Calculated properties

[DFT (r2SCAN)] Ba3BiPd2O9 [C2/c]: ρ = 7.36 g cm⁻³
[DFT (r2SCAN)] Ca3Ag5F12 [P-62m]: ρ = 5.13 g cm⁻³
[r2SCAN+rVV10] Ba2InAsTe5 [Cmc21]: ρ = 5.78 g cm⁻³
[DFT (r2SCAN)] Ba2CuPtO6 [P-3m1]: ρ = 7.27 g cm⁻³
[DFT (r2SCAN)] MgPt4CuAl2 [R-3m] (remark: elastically unstable): ρ = 13.4 g cm⁻³
[DFT (r2SCAN)] Y2Co5Si4 [Fmmm]: ρ = 6.17 g cm⁻³
[DFT (r2SCAN)] La3Ni4Ge4 [Immm]: ρ = 7.35 g cm⁻³
[DFT (r2SCAN)] HfTaSn [P4/nmm] (remark: elastically unstable): ρ = 12.8 g cm⁻³
[r2SCAN+rVV10] Ba3Pd4Sb4 [C2/m]: ρ = 7.38 g cm⁻³
[r2SCAN+U] Ag2MnO2(PO4) [C2/m]: ρ = 5.51 g cm⁻³
[r2SCAN+rVV10] GaH2P3O10·2H2O [P2/c]: ρ = 2.69 g cm⁻³
[r2SCAN+rVV10] BaGeS2 [P21/c]: ρ = 4.25 g cm⁻³
[r2SCAN+U] MgV4O8 [Pm]: ρ = 4.30 g cm⁻³
[DFT (r2SCAN)] CsSc(SeO3)2 [Pnma]: ρ = 4.12 g cm⁻³
[r2SCAN+rVV10] Ag2BiGeS4 [Pmn21] (remark: elastically unstable): ρ = 5.60 g cm⁻³
[DFT (r2SCAN)] Sr3O(CO4) [I4/mcm]: ρ = 5.06 g cm⁻³
[r2SCAN+rVV10] NpOI [P4/nmm]: ρ = 8.50 g cm⁻³
[DFT (r2SCAN)] La5Co2In [Immm] (remark: elastically unstable): ρ = 6.80 g cm⁻³
[r2SCAN+rVV10] Ag2GaSnSe4 [I-4]: ρ = 5.54 g cm⁻³
[DFT (r2SCAN)] LaMn2Si3 [Cmcm]: ρ = 5.70 g cm⁻³
[r2SCAN+U] β-sodium manganese pyrophosphate: ρ = 3.01 g cm⁻³
[r2SCAN+U] nickel metavanadate [P42/mnm]: ρ = 4.83 g cm⁻³
[DFT (r2SCAN)] VMn2Rh3 [Pmmm]: ρ = 9.48 g cm⁻³
[DFT (r2SCAN)] Ba4In2N [I41/amd]: ρ = 5.43 g cm⁻³
[r2SCAN+rVV10] NH4AgWS4 [I-4]: ρ = 3.98 g cm⁻³
[DFT (r2SCAN)] Y2Co3Si5 [Ibam]: ρ = 5.60 g cm⁻³
[DFT (r2SCAN)] Ti3Nb3Sn2 [Pmm2]: ρ = 7.44 g cm⁻³
[r2SCAN+rVV10] AgTi4Te8 [F-43m]: ρ = 6.01 g cm⁻³
[r2SCAN+rVV10] thallium tetrachloroaluminate [Pnma]: ρ = 3.67 g cm⁻³
[DFT (r2SCAN)] barium orthoborate [R-3c]: ρ = 4.98 g cm⁻³
[DFT (r2SCAN)] KNpF4 [Cmmm]: ρ = 5.81 g cm⁻³
[DFT (r2SCAN)] Y2Zr2GaSb [I4mm]: ρ = 6.13 g cm⁻³